r²SCAN predicts that selenium tetrachloride in I4_1/amd, tetragonal has a computed minimum vertical gap between the valence and conduction bands of 2.25 eV.